Relaxed structures from a DFT study of the etch step (*N)2SiF2 + HF(g) + NH3(g) → (*N)SiF3 + *NH + NH3(g) (HF breaking the Si-N back bond, with NH3 as the proton's relay; once the site has reacted with 1 HF; the site also has a dative bond to *NH) on amorphous Si3N4 with 4.3 NH2 and 4.3 NH per nm²

They can include metastable forms, forms that only their symmetry keeps from distorting, and reference structures, such as a clean host or a free molecule. Many lattices were held, and may come from another functional. Learned potentials proposed many of the starting structures, and made any amorphous part.

A slab (3 F, 31 H, 46 N and 31 Si atoms), relaxed in r2SCAN+rVV10 with the first 39 atoms held:
111
Lattice="10.7284 0 0 0.5929 10.8538 0 0 0 25" pbc="T T F"
H 2.188 4.547 6
H 5.754 2.33 6.18
H 10.494 4.261 6.169
H 3.997 7.335 6.398
H 6.981 8.052 6.418
H 3.483 2.948 6.589
H 6.258 10.457 6.727
H 5.228 4.859 6.786
Si 1.007 4.577 6.898
H 1.956 8.568 7.009
H 10.335 1.802 7.179
N 3.734 6.919 7.282
Si 5.192 1.868 7.478
N 3.711 2.662 7.536
N 8.811 6.255 7.483
H 2.967 10.382 7.474
N 5.474 0.144 7.553
H 8.732 0.884 7.606
H 11.187 8.916 7.608
N 0.959 6.191 7.706
Si 7.428 7.49 7.714
N 8.138 0.096 7.828
Si 4.791 5.75 7.882
Si 2.231 7.385 7.867
N 10.335 8.554 8.019
N 1.193 3.546 8.275
Si 10.277 6.88 8.401
N 3.258 10.443 8.433
Si 10.619 2.415 8.501
N 6.178 6.616 8.522
Si 6.697 0.455 8.707
N 6.376 2.136 8.839
Si 2.889 3.427 8.774
Si 9.291 9.658 8.783
Si 8.696 4.95 8.914
N 7.897 8.588 8.904
N 9.094 3.269 8.985
N 3.942 4.813 9.137
N 2.371 7.853 9.543
Si 2.233 0.791 9.618
N 0.517 1.143 9.578
Si 3.458 9.258 9.635
Si 7.531 3.031 9.793
N 9.793 5.96 9.782
N 7.26 4.739 9.879
N 3.083 2.242 10.005
N 4.952 8.623 10.007
Si 6.61 8.915 10.009
Si 6.403 6.192 10.216
N 7.042 10.534 10.337
N 9.6 10.577 10.321
Si 3.936 5.039 10.835
N 3.327 10.538 10.818
Si 10.498 0.275 10.929
Si 1.98 7.06 11.099
N 6.946 7.616 11.122
N 2.326 5.338 11.283
N 5.001 6.242 11.251
N 8.058 2.526 11.356
Si 10.053 5.742 11.441
Si 8.347 10.392 11.491
N 4.651 3.714 11.621
Si 4.717 7.912 11.632
N 0.893 9.659 11.616
Si 3.62 2.4 11.657
N 0.387 7.049 11.718
N 10.594 4.134 11.803
H 7.304 2.661 12.024
N 3.019 8 12.157
N 10.491 1.351 12.316
Si 9.534 2.82 12.273
N 8.892 8.873 12.298
Si 4.148 10.587 12.328
N 4.51 1.13 12.395
Si 1.49 4.269 12.405
Si 10.554 8.545 12.371
H 5.065 3.979 12.507
N 8.761 6.051 12.52
Si 7.877 7.491 12.545
N 2.198 2.689 12.586
N 5.144 9.22 12.717
H 6.112 9.518 12.791
N 7.184 0.293 12.949
Si 2.014 9.297 12.887
H 8.548 5.282 13.16
Si 1.245 1.407 13.291
N 2.78 10.751 13.38
Si 5.805 1.155 13.466
H 8.285 10.758 13.74
F 6.185 2.674 13.79
N 8.957 3.308 13.828
N 0.716 8.728 13.872
N 1.577 5.028 13.958
H 1.045 5.888 14.034
N 6.953 7.383 13.991
H 8.175 2.817 14.238
H 6.271 8.084 14.247
H 5.24 5.634 14.289
H 3.576 5.536 14.362
H 9.713 3.347 14.507
H 0.791 8.04 14.607
H 1.363 4.414 14.737
N 4.452 5.285 14.834
H 7.467 7.07 14.804
F 5.466 0.511 14.873
N 0.847 1.965 14.87
H 4.142 3.829 15.123
F 3.779 2.911 15.335
H 0.254 1.35 15.415
H 1.702 2.152 15.395
H 4.47 5.792 15.714

A slab (3 F, 31 H, 46 N and 31 Si atoms), relaxed in r2SCAN+rVV10 with the first 39 atoms held:
111
Lattice="10.7284 0 0 0.5929 10.8538 0 0 0 25" pbc="T T F"
H 2.188 4.547 6
H 5.754 2.33 6.18
H 10.494 4.261 6.169
H 3.997 7.335 6.398
H 6.981 8.052 6.418
H 3.483 2.948 6.589
H 6.258 10.457 6.727
H 5.228 4.859 6.786
Si 1.007 4.577 6.898
H 1.956 8.568 7.009
H 10.335 1.802 7.179
N 3.734 6.919 7.282
Si 5.192 1.868 7.478
N 3.711 2.662 7.536
N 8.811 6.255 7.483
H 2.967 10.382 7.474
N 5.474 0.144 7.553
H 8.732 0.884 7.606
H 11.187 8.916 7.608
N 0.959 6.191 7.706
Si 7.428 7.49 7.714
N 8.138 0.096 7.828
Si 4.791 5.75 7.882
Si 2.231 7.385 7.867
N 10.335 8.554 8.019
N 1.193 3.546 8.275
Si 10.277 6.88 8.401
N 3.258 10.443 8.433
Si 10.619 2.415 8.501
N 6.178 6.616 8.522
Si 6.697 0.455 8.707
N 6.376 2.136 8.839
Si 2.889 3.427 8.774
Si 9.291 9.658 8.783
Si 8.696 4.95 8.914
N 7.897 8.588 8.904
N 9.094 3.269 8.985
N 3.942 4.813 9.137
N 2.371 7.853 9.543
Si 2.213 0.782 9.618
N 0.496 1.136 9.578
Si 3.461 9.257 9.631
Si 7.552 3.015 9.795
N 9.791 5.962 9.786
N 7.257 4.731 9.887
N 3.062 2.237 10.001
N 4.953 8.619 9.995
Si 6.609 8.924 10.003
Si 6.417 6.202 10.21
N 7.026 10.539 10.317
N 9.57 10.553 10.347
Si 3.928 5.062 10.828
N 3.313 10.527 10.813
Si 10.466 0.277 10.936
Si 1.974 7.08 11.104
N 6.955 7.623 11.119
N 5.011 6.248 11.238
N 8.108 2.514 11.338
N 2.333 5.351 11.303
Si 10.049 5.761 11.449
Si 8.29 10.405 11.534
H 5.574 3.623 11.608
Si 4.728 7.924 11.625
N 0.886 9.669 11.628
Si 3.609 2.373 11.654
N 4.575 3.755 11.719
N 11.11 7.066 11.729
N 10.605 4.159 11.82
H 7.485 2.008 11.967
N 3.025 8.001 12.159
N 4.543 1.122 12.325
N 10.501 1.362 12.322
Si 9.55 2.838 12.283
Si 4.177 10.599 12.301
Si 1.498 4.276 12.407
Si 10.544 8.564 12.397
N 8.875 8.883 12.358
N 8.747 6.051 12.522
N 2.198 2.7 12.589
Si 7.866 7.495 12.557
N 5.157 9.226 12.703
H 6.114 9.565 12.797
N 7.074 0.36 12.918
Si 2.027 9.313 12.882
H 8.564 5.281 13.172
Si 1.257 1.4 13.281
H 4.694 4.49 13.289
N 2.805 10.762 13.371
H 7.632 0.036 13.707
Si 5.616 1.295 13.691
F 6.448 2.703 13.706
N 9.028 3.332 13.854
N 0.737 8.741 13.881
N 1.679 5.018 13.985
H 1.274 5.949 14.034
N 6.899 7.346 13.999
N 4.621 4.938 14.248
H 8.229 2.86 14.251
H 3.608 5.175 14.345
H 5.254 5.747 14.291
H 6.319 8.137 14.26
H 9.795 3.333 14.521
F 4.447 2.13 14.629
H 0.803 8.076 14.637
H 1.288 4.444 14.729
H 7.468 7.085 14.799
F 5.713 0.226 14.912
N 0.842 1.932 14.876
H 4.871 4.194 14.901
H 0.139 1.357 15.33
H 1.667 1.938 15.471

A slab (3 F, 31 H, 46 N and 31 Si atoms), relaxed in r2SCAN+rVV10 with the first 39 atoms held:
111
Lattice="10.7284 0 0 0.5929 10.8538 0 0 0 25" pbc="T T F"
H 2.188 4.547 6
H 5.754 2.33 6.18
H 10.494 4.261 6.169
H 3.997 7.335 6.398
H 6.981 8.052 6.418
H 3.483 2.948 6.589
H 6.258 10.457 6.727
H 5.228 4.859 6.786
Si 1.007 4.577 6.898
H 1.956 8.568 7.009
H 10.335 1.802 7.179
N 3.734 6.919 7.282
Si 5.192 1.868 7.478
N 3.711 2.662 7.536
N 8.811 6.255 7.483
H 2.967 10.382 7.474
N 5.474 0.144 7.553
H 8.732 0.884 7.606
H 11.187 8.916 7.608
N 0.959 6.191 7.706
Si 7.428 7.49 7.714
N 8.138 0.096 7.828
Si 4.791 5.75 7.882
Si 2.231 7.385 7.867
N 10.335 8.554 8.019
N 1.193 3.546 8.275
Si 10.277 6.88 8.401
N 3.258 10.443 8.433
Si 10.619 2.415 8.501
N 6.178 6.616 8.522
Si 6.697 0.455 8.707
N 6.376 2.136 8.839
Si 2.889 3.427 8.774
Si 9.291 9.658 8.783
Si 8.696 4.95 8.914
N 7.897 8.588 8.904
N 9.094 3.269 8.985
N 3.942 4.813 9.137
N 2.371 7.853 9.543
Si 2.224 0.791 9.612
N 0.519 1.15 9.584
Si 3.46 9.259 9.631
N 9.786 5.963 9.784
Si 7.562 2.991 9.856
N 7.26 4.734 9.892
N 3.075 2.24 10.015
N 4.956 8.63 9.986
Si 6.614 8.935 10.001
Si 6.415 6.189 10.205
N 7.051 10.543 10.341
N 9.63 10.526 10.292
Si 3.923 5.044 10.846
N 3.343 10.552 10.814
Si 10.483 0.288 10.925
Si 1.985 7.064 11.1
N 6.914 7.636 11.137
N 5.004 6.243 11.238
N 2.324 5.332 11.325
N 8.008 2.456 11.359
Si 10.041 5.755 11.442
H 5.511 3.454 11.456
Si 8.386 10.41 11.468
Si 4.749 7.93 11.609
N 0.909 9.683 11.631
Si 3.522 2.413 11.686
N 0.386 7.062 11.681
N 4.573 3.735 11.754
N 10.534 4.16 11.884
Si 9.401 2.813 12.229
N 3.038 8 12.161
N 10.427 1.355 12.316
N 8.913 8.881 12.276
Si 4.122 10.594 12.331
Si 10.569 8.548 12.35
Si 1.431 4.3 12.453
N 8.731 6.085 12.509
Si 7.895 7.548 12.521
N 4.4 1.193 12.556
N 2.112 2.702 12.602
H 7.223 1.315 12.742
N 5.158 9.259 12.686
H 6.102 9.642 12.752
N 7.302 0.313 12.919
Si 2.009 9.284 12.902
H 5.509 4.579 13.179
H 8.66 5.386 13.242
Si 1.158 1.399 13.279
N 2.749 10.755 13.398
H 7.904 0.113 13.709
N 8.841 3.284 13.847
H 7.052 4.31 13.834
N 0.722 8.664 13.87
N 6.159 4.833 13.956
N 1.526 5.095 13.985
H 6.359 5.878 13.984
N 6.99 7.504 14.021
H 2.216 5.831 14.068
H 6.261 8.205 14.136
Si 4.826 1.423 14.166
H 8.288 2.561 14.295
F 6.132 2.285 14.437
H 0.816 7.837 14.447
H 9.625 3.473 14.47
H 1.524 4.503 14.805
H 5.736 4.525 14.827
H 7.605 7.549 14.829
N 0.705 1.905 14.868
F 5.029 0.093 14.984
F 3.77 2.263 15.013
H 10.697 1.344 15.282
H 1.489 1.915 15.512

A slab (3 F, 31 H, 46 N and 31 Si atoms), relaxed in r2SCAN+rVV10 with the first 39 atoms held:
111
Lattice="10.7284 0 0 0.5929 10.8538 0 0 0 25" pbc="T T F"
H 2.188 4.547 6
H 5.754 2.33 6.18
H 10.494 4.261 6.169
H 3.997 7.335 6.398
H 6.981 8.052 6.418
H 3.483 2.948 6.589
H 6.258 10.457 6.727
H 5.228 4.859 6.786
Si 1.007 4.577 6.898
H 1.956 8.568 7.009
H 10.335 1.802 7.179
N 3.734 6.919 7.282
Si 5.192 1.868 7.478
N 3.711 2.662 7.536
N 8.811 6.255 7.483
H 2.967 10.382 7.474
N 5.474 0.144 7.553
H 8.732 0.884 7.606
H 11.187 8.916 7.608
N 0.959 6.191 7.706
Si 7.428 7.49 7.714
N 8.138 0.096 7.828
Si 4.791 5.75 7.882
Si 2.231 7.385 7.867
N 10.335 8.554 8.019
N 1.193 3.546 8.275
Si 10.277 6.88 8.401
N 3.258 10.443 8.433
Si 10.619 2.415 8.501
N 6.178 6.616 8.522
Si 6.697 0.455 8.707
N 6.376 2.136 8.839
Si 2.889 3.427 8.774
Si 9.291 9.658 8.783
Si 8.696 4.95 8.914
N 7.897 8.588 8.904
N 9.094 3.269 8.985
N 3.942 4.813 9.137
N 2.371 7.853 9.543
Si 2.242 0.797 9.613
N 0.529 1.148 9.572
Si 3.459 9.26 9.638
Si 7.521 3.036 9.788
N 9.792 5.962 9.783
N 7.257 4.744 9.873
N 3.09 2.246 10.013
N 4.957 8.64 9.99
Si 6.611 8.932 10.007
Si 6.389 6.193 10.212
N 7.066 10.543 10.348
N 9.63 10.557 10.288
Si 3.936 5.027 10.842
N 3.35 10.56 10.819
Si 10.508 0.269 10.91
Si 1.998 7.058 11.104
N 6.896 7.633 11.14
N 4.983 6.251 11.226
N 2.324 5.336 11.292
N 8.007 2.553 11.374
Si 10.046 5.75 11.443
Si 8.405 10.354 11.469
Si 4.762 7.927 11.625
N 0.905 9.661 11.617
Si 3.585 2.43 11.674
N 4.639 3.722 11.669
N 0.402 7.038 11.721
N 10.573 4.144 11.822
H 7.234 2.81 11.992
N 3.04 8.012 12.154
N 8.912 8.817 12.232
N 10.463 1.36 12.283
Si 9.505 2.83 12.264
Si 4.143 10.604 12.338
Si 1.471 4.289 12.42
Si 10.568 8.531 12.358
N 8.737 6.044 12.506
Si 7.871 7.491 12.538
N 4.422 1.197 12.57
N 2.153 2.7 12.601
H 4.878 4.085 12.62
N 5.162 9.263 12.696
H 6.11 9.616 12.818
Si 2.021 9.29 12.891
N 7.43 0.235 12.953
H 7.256 1.219 13.004
H 8.503 5.265 13.126
Si 1.195 1.403 13.269
N 2.758 10.758 13.389
H 8.548 10.755 13.749
N 8.903 3.302 13.817
N 0.713 8.724 13.868
N 1.592 5.023 13.98
N 6.977 7.446 14.003
H 5.337 5.886 14.143
H 1.21 5.957 14.056
Si 4.861 1.492 14.167
H 8.13 2.806 14.239
F 6.135 2.431 14.282
N 4.777 5.045 14.275
H 3.787 5.295 14.283
H 6.341 8.185 14.269
H 9.642 3.401 14.505
H 0.774 8.038 14.607
N 0.71 1.907 14.849
H 1.275 4.447 14.752
H 7.477 7.091 14.807
F 5.213 0.179 14.967
F 3.785 2.22 15.074
H 5 4.671 15.192
H 10.706 1.333 15.255
H 1.488 1.934 15.5

A slab (3 F, 31 H, 46 N and 31 Si atoms), relaxed in r2SCAN+rVV10 with the first 39 atoms held:
111
Lattice="10.7284 0 0 0.5929 10.8538 0 0 0 25" pbc="T T F"
H 2.188 4.547 6
H 5.754 2.33 6.18
H 10.494 4.261 6.169
H 3.997 7.335 6.398
H 6.981 8.052 6.418
H 3.483 2.948 6.589
H 6.258 10.457 6.727
H 5.228 4.859 6.786
Si 1.007 4.577 6.898
H 1.956 8.568 7.009
H 10.335 1.802 7.179
N 3.734 6.919 7.282
Si 5.192 1.868 7.478
N 3.711 2.662 7.536
N 8.811 6.255 7.483
H 2.967 10.382 7.474
N 5.474 0.144 7.553
H 8.732 0.884 7.606
H 11.187 8.916 7.608
N 0.959 6.191 7.706
Si 7.428 7.49 7.714
N 8.138 0.096 7.828
Si 4.791 5.75 7.882
Si 2.231 7.385 7.867
N 10.335 8.554 8.019
N 1.193 3.546 8.275
Si 10.277 6.88 8.401
N 3.258 10.443 8.433
Si 10.619 2.415 8.501
N 6.178 6.616 8.522
Si 6.697 0.455 8.707
N 6.376 2.136 8.839
Si 2.889 3.427 8.774
Si 9.291 9.658 8.783
Si 8.696 4.95 8.914
N 7.897 8.588 8.904
N 9.094 3.269 8.985
N 3.942 4.813 9.137
N 2.371 7.853 9.543
Si 2.233 0.791 9.618
N 0.517 1.143 9.577
Si 3.459 9.258 9.635
Si 7.53 3.031 9.793
N 9.793 5.961 9.782
N 7.26 4.739 9.879
N 3.083 2.243 10.005
N 4.952 8.623 10.007
Si 6.61 8.915 10.009
Si 6.403 6.192 10.216
N 7.041 10.535 10.337
N 9.6 10.577 10.321
Si 3.937 5.039 10.835
N 3.327 10.537 10.817
Si 10.498 0.274 10.928
Si 1.98 7.061 11.099
N 6.946 7.616 11.122
N 2.327 5.339 11.283
N 5.001 6.242 11.252
N 8.059 2.525 11.355
Si 10.053 5.742 11.44
Si 8.347 10.393 11.491
N 4.653 3.713 11.62
Si 4.718 7.912 11.632
N 0.894 9.658 11.613
Si 3.62 2.4 11.657
N 0.387 7.049 11.718
N 10.593 4.134 11.8
H 7.305 2.654 12.024
N 3.019 8 12.156
N 10.491 1.351 12.316
Si 9.535 2.82 12.272
N 8.892 8.872 12.296
Si 4.149 10.587 12.327
N 4.511 1.13 12.392
Si 1.489 4.269 12.404
Si 10.554 8.545 12.37
H 5.07 3.979 12.504
N 8.762 6.051 12.52
Si 7.878 7.491 12.545
N 2.198 2.69 12.586
N 5.144 9.22 12.717
H 6.112 9.516 12.794
N 7.185 0.292 12.949
Si 2.014 9.299 12.886
H 8.548 5.28 13.159
Si 1.245 1.408 13.291
N 2.78 10.752 13.379
Si 5.804 1.153 13.465
H 8.286 10.757 13.739
F 6.184 2.67 13.792
N 8.956 3.309 13.826
N 0.716 8.731 13.87
N 1.571 5.026 13.959
H 1.028 5.878 14.043
N 6.952 7.381 13.991
H 8.173 2.82 14.236
H 3.569 5.547 14.348
H 5.233 5.645 14.279
H 6.273 8.084 14.252
H 9.711 3.351 14.506
H 0.787 8.053 14.615
H 1.367 4.403 14.734
N 4.444 5.296 14.821
H 7.463 7.059 14.803
F 5.457 0.504 14.867
N 0.846 1.967 14.869
H 4.137 3.838 15.108
F 3.78 2.918 15.321
H 0.248 1.356 15.414
H 1.7 2.149 15.397
H 4.459 5.801 15.702

A slab (3 F, 28 H, 45 N and 31 Si atoms), relaxed in r2SCAN+rVV10 with the first 39 atoms held:
107
Lattice="10.7284 0 0 0.5929 10.8538 0 0 0 25" pbc="T T F"
H 2.188 4.547 6
H 5.754 2.33 6.18
H 10.494 4.261 6.169
H 3.997 7.335 6.398
H 6.981 8.052 6.418
H 3.483 2.948 6.589
H 6.258 10.457 6.727
H 5.228 4.859 6.786
Si 1.007 4.577 6.898
H 1.956 8.568 7.009
H 10.335 1.802 7.179
N 3.734 6.919 7.282
Si 5.192 1.868 7.478
N 3.711 2.662 7.536
N 8.811 6.255 7.483
H 2.967 10.382 7.474
N 5.474 0.144 7.553
H 8.732 0.884 7.606
H 11.187 8.916 7.608
N 0.959 6.191 7.706
Si 7.428 7.49 7.714
N 8.138 0.096 7.828
Si 4.791 5.75 7.882
Si 2.231 7.385 7.867
N 10.335 8.554 8.019
N 1.193 3.546 8.275
Si 10.277 6.88 8.401
N 3.258 10.443 8.433
Si 10.619 2.415 8.501
N 6.178 6.616 8.522
Si 6.697 0.455 8.707
N 6.376 2.136 8.839
Si 2.889 3.427 8.774
Si 9.291 9.658 8.783
Si 8.696 4.95 8.914
N 7.897 8.588 8.904
N 9.094 3.269 8.985
N 3.942 4.813 9.137
N 2.371 7.853 9.543
Si 2.206 0.772 9.62
N 0.484 1.066 9.561
Si 3.508 9.252 9.636
Si 7.537 2.994 9.778
N 9.82 5.941 9.781
N 3.031 2.241 10.006
N 7.298 4.718 9.959
N 5.035 8.678 10.05
Si 6.719 8.974 10.117
Si 6.443 6.224 10.217
N 7.044 10.667 10.301
N 9.608 10.399 10.4
Si 3.949 5.053 10.844
N 3.296 10.518 10.835
Si 10.55 0.076 10.943
Si 1.953 7.035 11.122
N 8.149 2.128 11.152
N 5.034 6.264 11.219
N 7.076 7.631 11.175
Si 7.763 0.388 11.264
N 2.314 5.305 11.282
Si 10.009 5.659 11.444
Si 3.593 2.405 11.636
N 4.625 3.718 11.626
Si 4.735 7.915 11.645
N 10.54 4.026 11.785
N 11.087 6.927 11.837
N 0.869 9.506 11.785
Si 9.575 2.609 12.091
N 3.053 7.957 12.148
N 4.486 1.144 12.349
N 10.576 1.23 12.252
Si 4.174 10.588 12.339
H 5.186 3.898 12.45
Si 1.45 4.232 12.421
H 8.002 5.015 12.415
N 8.647 5.795 12.486
N 2.196 2.675 12.639
H 6.281 0.493 12.707
Si 7.824 7.275 12.695
Si 10.637 8.362 12.684
N 5.164 9.217 12.739
N 7.256 0.225 12.908
H 6.13 9.503 12.878
Si 2.103 9.225 12.97
N 9.012 8.432 13.058
H 4.824 1.497 13.246
Si 1.271 1.342 13.297
N 2.824 10.718 13.417
H 8.694 9.307 13.476
N 8.912 2.7 13.805
F 6.505 2.418 13.902
N 6.679 7.023 13.941
H 8.474 3.601 13.994
N 1.365 4.902 14.003
N 0.968 8.563 14.041
H 1.121 5.883 14.058
Si 7.744 1.287 14.214
H 5.977 7.716 14.162
H 9.783 2.621 14.384
F 9.072 0.369 14.597
H 2.183 4.734 14.576
N 0.7 1.839 14.842
H 7.051 6.626 14.794
H 1.064 8.014 14.878
H 0.261 1.106 15.39
H 1.347 2.369 15.409
F 7.133 1.072 15.686

A slab (3 F, 28 H, 45 N and 31 Si atoms), relaxed in r2SCAN+rVV10 with the first 39 atoms held:
107
Lattice="10.7284 0 0 0.5929 10.8538 0 0 0 25" pbc="T T F"
H 2.188 4.547 6
H 5.754 2.33 6.18
H 10.494 4.261 6.169
H 3.997 7.335 6.398
H 6.981 8.052 6.418
H 3.483 2.948 6.589
H 6.258 10.457 6.727
H 5.228 4.859 6.786
Si 1.007 4.577 6.898
H 1.956 8.568 7.009
H 10.335 1.802 7.179
N 3.734 6.919 7.282
Si 5.192 1.868 7.478
N 3.711 2.662 7.536
N 8.811 6.255 7.483
H 2.967 10.382 7.474
N 5.474 0.144 7.553
H 8.732 0.884 7.606
H 11.187 8.916 7.608
N 0.959 6.191 7.706
Si 7.428 7.49 7.714
N 8.138 0.096 7.828
Si 4.791 5.75 7.882
Si 2.231 7.385 7.867
N 10.335 8.554 8.019
N 1.193 3.546 8.275
Si 10.277 6.88 8.401
N 3.258 10.443 8.433
Si 10.619 2.415 8.501
N 6.178 6.616 8.522
Si 6.697 0.455 8.707
N 6.376 2.136 8.839
Si 2.889 3.427 8.774
Si 9.291 9.658 8.783
Si 8.696 4.95 8.914
N 7.897 8.588 8.904
N 9.094 3.269 8.985
N 3.942 4.813 9.137
N 2.371 7.853 9.543
Si 2.238 0.794 9.612
N 0.525 1.147 9.573
Si 3.46 9.259 9.641
Si 7.523 3.036 9.786
N 9.795 5.957 9.782
N 7.255 4.742 9.872
N 3.087 2.245 10.009
N 4.956 8.636 9.998
Si 6.611 8.931 10.01
Si 6.392 6.195 10.213
N 7.064 10.544 10.348
N 9.629 10.551 10.291
Si 3.923 5.043 10.836
N 3.349 10.561 10.82
Si 10.505 0.266 10.914
Si 1.991 7.064 11.101
N 6.895 7.634 11.141
N 4.989 6.241 11.238
N 2.313 5.338 11.278
N 8.014 2.552 11.37
Si 10.049 5.75 11.445
Si 8.402 10.355 11.474
N 4.622 3.714 11.643
Si 4.767 7.922 11.637
N 0.902 9.661 11.625
Si 3.566 2.415 11.668
N 0.396 7.045 11.715
N 10.58 4.147 11.839
H 7.242 2.791 11.994
N 3.039 8.01 12.155
N 8.901 8.819 12.243
N 10.458 1.358 12.284
Si 9.51 2.831 12.267
Si 4.139 10.598 12.342
Si 1.483 4.293 12.431
Si 10.559 8.533 12.363
H 5.029 4.023 12.519
N 8.733 6.039 12.497
Si 7.862 7.484 12.548
N 4.418 1.194 12.56
N 2.143 2.689 12.591
N 5.161 9.263 12.707
H 6.108 9.61 12.846
Si 2.016 9.284 12.9
N 7.434 0.248 12.954
H 7.275 1.234 13.015
H 8.514 5.266 13.127
Si 1.189 1.397 13.273
N 2.756 10.753 13.392
N 8.897 3.302 13.818
H 8.518 10.742 13.76
N 0.708 8.716 13.872
N 1.685 5.019 13.964
N 6.964 7.416 13.992
Si 4.859 1.55 14.141
F 6.028 2.633 14.149
H 1.566 6.015 14.069
H 8.15 2.782 14.256
H 6.255 8.075 14.274
H 9.638 3.441 14.497
H 0.748 8.031 14.613
N 0.702 1.904 14.848
H 1.438 4.504 14.796
H 7.331 6.886 14.767
F 5.358 0.308 14.967
F 3.756 2.215 15.059
H 10.68 1.353 15.249
H 1.471 1.924 15.51

A slab (3 F, 31 H, 46 N and 31 Si atoms), relaxed in r2SCAN+rVV10 with the first 39 atoms held:
111
Lattice="10.7284 0 0 0.5929 10.8538 0 0 0 25" pbc="T T F"
H 2.188 4.547 6
H 5.754 2.33 6.18
H 10.494 4.261 6.169
H 3.997 7.335 6.398
H 6.981 8.052 6.418
H 3.483 2.948 6.589
H 6.258 10.457 6.727
H 5.228 4.859 6.786
Si 1.007 4.577 6.898
H 1.956 8.568 7.009
H 10.335 1.802 7.179
N 3.734 6.919 7.282
Si 5.192 1.868 7.478
N 3.711 2.662 7.536
N 8.811 6.255 7.483
H 2.967 10.382 7.474
N 5.474 0.144 7.553
H 8.732 0.884 7.606
H 11.187 8.916 7.608
N 0.959 6.191 7.706
Si 7.428 7.49 7.714
N 8.138 0.096 7.828
Si 4.791 5.75 7.882
Si 2.231 7.385 7.867
N 10.335 8.554 8.019
N 1.193 3.546 8.275
Si 10.277 6.88 8.401
N 3.258 10.443 8.433
Si 10.619 2.415 8.501
N 6.178 6.616 8.522
Si 6.697 0.455 8.707
N 6.376 2.136 8.839
Si 2.889 3.427 8.774
Si 9.291 9.658 8.783
Si 8.696 4.95 8.914
N 7.897 8.588 8.904
N 9.094 3.269 8.985
N 3.942 4.813 9.137
N 2.371 7.853 9.543
Si 2.245 0.787 9.628
N 0.524 1.154 9.573
Si 3.461 9.263 9.64
Si 7.499 3.051 9.805
N 9.804 5.952 9.779
N 7.25 4.764 9.851
N 3.067 2.258 9.999
N 4.961 8.624 9.995
Si 6.612 8.934 10.008
Si 6.411 6.231 10.212
N 7.071 10.536 10.321
N 9.603 10.605 10.298
Si 4.025 4.978 10.848
N 3.32 10.52 10.823
Si 10.493 0.289 10.904
Si 2.046 7.041 11.095
N 6.946 7.635 11.137
N 2.404 5.287 11.329
N 5.001 6.256 11.258
Si 10.069 5.771 11.434
N 7.751 2.764 11.537
Si 8.379 10.342 11.482
Si 3.705 2.332 11.638
N 4.802 3.65 11.616
Si 4.751 7.956 11.638
N 0.91 9.684 11.594
N 0.459 7.019 11.711
N 10.535 4.141 11.852
N 3.05 7.997 12.145
N 8.972 8.836 12.229
N 4.586 1.152 12.335
N 10.421 1.395 12.282
Si 9.399 2.836 12.329
Si 1.465 4.196 12.277
Si 4.237 10.68 12.322
Si 6.305 3.356 12.408
Si 10.622 8.531 12.354
N 8.815 6.096 12.518
Si 7.926 7.528 12.549
N 2.217 2.696 12.554
N 5.158 9.248 12.727
Si 2.068 9.33 12.84
H 6.113 9.596 12.809
N 7.24 0.197 12.903
H 6.403 0.777 12.919
F 6.627 4.831 12.97
Si 1.235 1.405 13.217
H 8.588 5.347 13.16
H 4.805 5.727 13.312
N 2.789 10.795 13.356
F 6.209 2.656 13.837
N 0.787 8.719 13.843
H 8.221 10.8 13.797
N 8.977 3.272 13.952
N 1.517 4.907 14.01
F 4.338 5.723 14.133
N 7.186 7.549 14.097
H 2.441 5.33 14.165
H 0.773 5.577 14.304
H 6.486 8.249 14.309
H 8.202 2.771 14.371
H 6.842 6.651 14.418
H 0.891 7.965 14.508
H 9.782 3.203 14.568
H 1.424 4.096 14.636
N 0.8 1.939 14.829
H 9.418 6.96 15.111
H 10.753 1.401 15.208
H 9.479 5.383 15.437
H 1.585 1.776 15.457
N 10.042 6.232 15.457
H 10.214 6.443 16.436
